Computed values

Ga2AgAsTe2 (space group #119) by Boltzmann equation in r²SCAN+rVV10 => share of the lattice thermal conductivity that is tunnelling between modes in r2SCAN with dispersion forces at 300 K 3.26 %, ratio of the best direction's lattice thermal conductivity to the worst's at 300 K by the Boltzmann equation in r2SCAN 2.58, lattice thermal conductivity in its worst direction at 300 K by the Boltzmann equation in r2SCAN 1.18 W/(m K), mean width of the phonons, as a share of their frequency, in r2SCAN with dispersion forces at 300 K 2.6 %, mean lattice thermal conductivity at 300 K by the Boltzmann equation in r2SCAN 2.43 W/(m K)
GaGe2As (space group #122) by Boltzmann equation in r²SCAN+rVV10 => share of the lattice thermal conductivity that is tunnelling between modes in r2SCAN with dispersion forces at 300 K 1.10 %, ratio of the best direction's lattice thermal conductivity to the worst's at 300 K by the Boltzmann equation in r2SCAN 1.12, lattice thermal conductivity in its worst direction at 300 K by the Boltzmann equation in r2SCAN 24.94 W/(m K), mean width of the phonons, as a share of their frequency, in r2SCAN with dispersion forces at 300 K 0.6 %, mean lattice thermal conductivity at 300 K by the Boltzmann equation in r2SCAN 27.02 W/(m K)
AlGeTe3 (space group #162) by Boltzmann equation in r²SCAN+rVV10 => share of the lattice thermal conductivity that is tunnelling between modes in r2SCAN with dispersion forces at 300 K 3.87 %, ratio of the best direction's lattice thermal conductivity to the worst's at 300 K by the Boltzmann equation in r2SCAN 4.81, lattice thermal conductivity in its worst direction at 300 K by the Boltzmann equation in r2SCAN 1.05 W/(m K), mean width of the phonons, as a share of their frequency, in r2SCAN with dispersion forces at 300 K 2.4 %, mean lattice thermal conductivity at 300 K by the Boltzmann equation in r2SCAN 3.70 W/(m K)
Au2BaGeS4 (space group #23) by Boltzmann equation in r²SCAN+rVV10 => share of the lattice thermal conductivity that is tunnelling between modes in r2SCAN with dispersion forces at 300 K 4.85 %, ratio of the best direction's lattice thermal conductivity to the worst's at 300 K by the Boltzmann equation in r2SCAN 3.61, lattice thermal conductivity in its worst direction at 300 K by the Boltzmann equation in r2SCAN 0.67 W/(m K), mean width of the phonons, as a share of their frequency, in r2SCAN with dispersion forces at 300 K 3.3 %, mean lattice thermal conductivity at 300 K by the Boltzmann equation in r2SCAN 1.45 W/(m K)
GaZnAgPo3 (space group #8) by Boltzmann equation in r²SCAN+rVV10 => share of the lattice thermal conductivity that is tunnelling between modes in r2SCAN with dispersion forces at 300 K 6.08 %, mean width of the phonons, as a share of their frequency, in r2SCAN with dispersion forces at 300 K 3.8 %
MgAg2SiTe4 (space group #121) by Boltzmann equation in r²SCAN+rVV10 => share of the lattice thermal conductivity that is tunnelling between modes in r2SCAN with dispersion forces at 300 K 9.98 %, ratio of the best direction's lattice thermal conductivity to the worst's at 300 K by the Boltzmann equation in r2SCAN 1.50, lattice thermal conductivity in its worst direction at 300 K by the Boltzmann equation in r2SCAN 0.72 W/(m K), mean width of the phonons, as a share of their frequency, in r2SCAN with dispersion forces at 300 K 4.3 %, mean lattice thermal conductivity at 300 K by the Boltzmann equation in r2SCAN 0.97 W/(m K)
ScInTe3 (space group Cmc21) by Boltzmann equation in r²SCAN+rVV10 => share of the lattice thermal conductivity that is tunnelling between modes in r2SCAN with dispersion forces at 300 K 2.34 %, lattice thermal conductivity in its worst direction at 300 K by the Boltzmann equation in r2SCAN 0.64 W/(m K), mean width of the phonons, as a share of their frequency, in r2SCAN with dispersion forces at 300 K 1.7 %, mean lattice thermal conductivity at 300 K by the Boltzmann equation in r2SCAN 2.56 W/(m K)
kesterite Ag2ZnGeS4 (space group I-4) by Boltzmann equation in r²SCAN+rVV10 => share of the lattice thermal conductivity that is tunnelling between modes in r2SCAN with dispersion forces at 300 K 19 %, ratio of the best direction's lattice thermal conductivity to the worst's at 300 K by the Boltzmann equation in r2SCAN 1.30, lattice thermal conductivity in its worst direction at 300 K by the Boltzmann equation in r2SCAN 0.57 W/(m K), mean width of the phonons, as a share of their frequency, in r2SCAN with dispersion forces at 300 K 4.4 %, mean lattice thermal conductivity at 300 K by the Boltzmann equation in r2SCAN 0.69 W/(m K)
Ag2HgSiTe4 (space group I-4) by Boltzmann equation in r²SCAN+rVV10 => share of the lattice thermal conductivity that is tunnelling between modes in r2SCAN with dispersion forces at 300 K 30.19 %, ratio of the best direction's lattice thermal conductivity to the worst's at 300 K by the Boltzmann equation in r2SCAN 1.19, lattice thermal conductivity in its worst direction at 300 K by the Boltzmann equation in r2SCAN 0.32 W/(m K), mean width of the phonons, as a share of their frequency, in r2SCAN with dispersion forces at 300 K 7.9 %, mean lattice thermal conductivity at 300 K by the Boltzmann equation in r2SCAN 0.36 W/(m K)
CdHg3Te4 (space group #215) by Boltzmann equation in r²SCAN+rVV10 => share of the lattice thermal conductivity that is tunnelling between modes in r2SCAN with dispersion forces at 300 K 14.77 %, mean width of the phonons, as a share of their frequency, in r2SCAN with dispersion forces at 300 K 6.4 %
Ba2ThSe4 (space group Pbam) by Boltzmann equation in r²SCAN+rVV10 => share of the lattice thermal conductivity that is tunnelling between modes in r2SCAN with dispersion forces at 300 K 4.51 %, ratio of the best direction's lattice thermal conductivity to the worst's at 300 K by the Boltzmann equation in r2SCAN 1.87, lattice thermal conductivity in its worst direction at 300 K by the Boltzmann equation in r2SCAN 1.77 W/(m K), mean width of the phonons, as a share of their frequency, in r2SCAN with dispersion forces at 300 K 1.5 %, mean lattice thermal conductivity at 300 K by the Boltzmann equation in r2SCAN 2.39 W/(m K)
In5SnAs3Te (space group P1) by Boltzmann equation in r²SCAN+rVV10 => share of the lattice thermal conductivity that is tunnelling between modes in r2SCAN with dispersion forces at 300 K 1.31 %, mean width of the phonons, as a share of their frequency, in r2SCAN with dispersion forces at 300 K 1.1 %
Ba2TeI2 (space group #164) by Boltzmann equation in r²SCAN+rVV10 => share of the lattice thermal conductivity that is tunnelling between modes in r2SCAN with dispersion forces at 300 K 6.05 %, ratio of the best direction's lattice thermal conductivity to the worst's at 300 K by the Boltzmann equation in r2SCAN 1.65, lattice thermal conductivity in its worst direction at 300 K by the Boltzmann equation in r2SCAN 0.67 W/(m K), mean width of the phonons, as a share of their frequency, in r2SCAN with dispersion forces at 300 K 2.7 %, mean lattice thermal conductivity at 300 K by the Boltzmann equation in r2SCAN 0.96 W/(m K)
CdDyKTe3 (space group #63) by Boltzmann equation in r²SCAN+rVV10 => share of the lattice thermal conductivity that is tunnelling between modes in r2SCAN with dispersion forces at 300 K 9.42 %, ratio of the best direction's lattice thermal conductivity to the worst's at 300 K by the Boltzmann equation in r2SCAN 4.04, lattice thermal conductivity in its worst direction at 300 K by the Boltzmann equation in r2SCAN 0.37 W/(m K), mean width of the phonons, as a share of their frequency, in r2SCAN with dispersion forces at 300 K 3.0 %, mean lattice thermal conductivity at 300 K by the Boltzmann equation in r2SCAN 0.95 W/(m K)
LaOI (space group P4/nmm) by Boltzmann equation in r²SCAN+rVV10 => share of the lattice thermal conductivity that is tunnelling between modes in r2SCAN with dispersion forces at 300 K 1.05 %, ratio of the lattice thermal conductivity in r2SCAN with dispersion forces at 300 K in the best direction to that in the worst 7.42, lattice thermal conductivity in r2SCAN with dispersion forces at 300 K in the worst direction 1.15 W/(m K), mean width of the phonons, as a share of their frequency, in r2SCAN with dispersion forces at 300 K 1.55 %, mean lattice thermal conductivity in r2SCAN (with dispersion forces for layers and chains) at 300 K 6.06 W/(m K)
TiCu2Cs2Te4 (space group #21) by Boltzmann equation in r²SCAN+rVV10 => share of the lattice thermal conductivity that is tunnelling between modes in r2SCAN with dispersion forces at 300 K 5.07 %, ratio of the best direction's lattice thermal conductivity to the worst's at 300 K by the Boltzmann equation in r2SCAN 1.46, lattice thermal conductivity in its worst direction at 300 K by the Boltzmann equation in r2SCAN 1.07 W/(m K), mean width of the phonons, as a share of their frequency, in r2SCAN with dispersion forces at 300 K 1.8 %, mean lattice thermal conductivity at 300 K by the Boltzmann equation in r2SCAN 1.36 W/(m K)